First-principles data

orthorhombic ScNiRuIn (space group Pmmm, #47) by r²SCAN => spectral extent of optical hyperbolicity 0.00 eV, mean interband ε″ (800–2500 nm) 40
CsYFeS3 (space group P21/m) by r2SCAN+rVV10 => ΔE to next VB (same spin) 0.65 eV
hexagonal Laves phase FeBe2 by r²SCAN => electric field gradient (EFG) V_zz at iron nuclei -0.40 ×10²¹ V/m², EFG asymmetry parameter η at the Fe site 0.00
hexagonal BaSrNi4Si2 (space group P-6m2, #187) by r²SCAN => absolute value of eQV_zz/h at the strontium nucleus 75.1 MHz, frequency of the uppermost Sr NQR line 12.5 MHz, electric field gradient (EFG) V_zz at silicon nuclei 5.20 ×10²¹ V/m², EFG asymmetry parameter η at the Si site 0.00
orthorhombic AgPdPt2O6 (space group Cmmm, #65) by r²SCAN => formation enthalpy -0.58 eV atom⁻¹
tetragonal Mg14GaSn (space group P4/mmm, #123) by r²SCAN => closest Mg–Ga contact distance 3.08 angstrom, smallest magnesium–magnesium separation d_min 3.09 angstrom, closest Mg–Sn contact distance 3.13 angstrom
EuGaSn (space group P63/mmc) by r²SCAN => interband ε_2 at 3 eV 18, interband ε_2 at 5 eV 6.8
trigonal Cs2CeGdS4 (space group P-3m1, #164) by r2SCAN+rVV10 shifted to the HSE06 gap => ordinary refractive index at 589 nm 2.11, index of refraction along c at a wavelength of 589 nm 2.04
trigonal SrZr(PO4)2 (space group P-3m1, #164) by r²SCAN => elastic tensor component C11 180 GPa, elastic tensor component C12 86.6 GPa, elastic tensor component C13 32.3 GPa, elastic tensor component C33 97.6 GPa, elastic tensor component C44 50.8 GPa, elastic tensor component C14 21.2 GPa
HfNbCr4 (space group F-43m) by r²SCAN => Fermi-level density of states g(E_F) in the presence of SOC 0.54 per eV per atom, SOC-corrected cohesive energy 4.29 eV atom⁻¹
LaYF6 (space group P42/m) by r²SCAN => closest Y–F contact distance 2.19 angstrom, closest La–F contact distance 2.31 angstrom
monoclinic Sr3Ni2Sn3 (space group C2/m, #12) by r²SCAN => unscreened plasma frequency 2.98 eV, square root of the mean-square Fermi velocity 4.10 ×10⁵ m/s, bulk resistivity × electron mean free path 25.2 ×10⁻¹⁶ Ω m², minimum unscreened plasma frequency 2.06 eV, plasma frequency along the direction where it is highest 3.86 eV, resistivity × MFP along the best axis 16.5 ×10⁻¹⁶ Ω m²
Cs3BiF6 (space group P21/c) by r²SCAN => Bader partial charge averaged over Cs sites 0.92 e, Bader partial charge averaged over Bi sites 2.21 e, Bader partial charge averaged over F sites -0.83 e
tetragonal CaIrPdSn2 (space group P4/nmm, #129) by r²SCAN => lightness (L*) 80, CIE a* 2, b* coordinate in CIELAB colour space 14, CIELAB chroma C* 14
rhombohedral ZrFeCo2 (space group R-3m, #166) by r2SCAN + spin-orbit coupling => orbital contribution to the Co magnetic moment with spins oriented along the c axis 0.085 μ_B, m_L(Co) with spins along the a direction 0.079 μ_B
monoclinic Y2NiRh (space group P21/m, #11) by r²SCAN => elastic tensor component C11 124 GPa, elastic tensor component C12 82.9 GPa, elastic tensor component C13 60.7 GPa, elastic tensor component C22 119 GPa, elastic tensor component C23 80.9 GPa, elastic tensor component C33 120 GPa